DFT results

crystal; symmetry; theory; result
Pt5Cu4Al; P4/mmm, #123; DFT-r2SCAN; "n(Pt 5d) per atom summed over filled states 9.2; band center ε_5d − E_F of occupied Pt states -3.22 eV; n(Cu 3d) per atom summed over filled states 9.7; band center ε_3d − E_F of occupied Cu states -2.27 eV; n(Al 3p) per atom summed over filled states 2.2; band center ε_3p − E_F of occupied Al states -5.10 eV"
SrMgZn2; P63/mmc, #194; DFT-r2SCAN; heat of formation -0.17 eV atom⁻¹
C14H21NO3; P21, #4; r2SCAN+rVV10; "m*_h,b 5.9 m0; effective mass of holes at 2° to the bc-plane normal 41 m0"
La12Rh2Ir5; C2/m, #12; DFT-r2SCAN; density of states at the Fermi level 0.78 per eV per atom
Sr2Pd4Sn3Sb; P-4m2; DFT-r2SCAN; "n(Pd 4d) per atom summed over filled states 9.4; band center ε_4d − E_F of occupied Pd states -3.29 eV; n(Sn 5s) per atom summed over filled states 1.5; band center ε_5s − E_F of occupied Sn states -7.50 eV; n(Sn 5p) per atom summed over filled states 2.9; band center ε_5p − E_F of occupied Sn states -2.77 eV"
Y2Cu4AgGa3; P-4m2, #115; DFT-r2SCAN; average volume per atom 17.2 Å3/atom
MgHg3S4; P-43m; r2SCAN+rVV10; "ratio of bulk to shear moduli (K/G) 4.28; longitudinal wave speed c_L 3.57 km s⁻¹; transverse elastic wave velocity v_t 1.51 km s⁻¹; average acoustic velocity 1.70 km s⁻¹; Θ_D 174 K; lower limit of lattice thermal conductivity 0.43 W/(m K)"
SrMg2N2; P-3m1, #164; DFT-r2SCAN; energy separation ΔE to the next valence band 0.00 eV
MgPd4Ag3; I4/mmm; DFT-r2SCAN; "volume-normalized absorption cross section of a small nanosphere in water (400–700 nm) 21 μm²/μm³; volume-normalized absorption cross section of a small nanosphere in water (700–1350 nm) 6.4 μm²/μm³"
SrIrIn2Ga2; Pmma; DFT-r2SCAN; average volume per atom 21.7 Å3/atom
Ir6Zn5Si; Immm, #71; DFT-r2SCAN; maximum ρλ over the transport axes 11.2 ×10⁻¹⁶ Ω m²
Hg3ZrSe2Br6; P21/c; r2SCAN+rVV10; computed band-gap energy 2.39 eV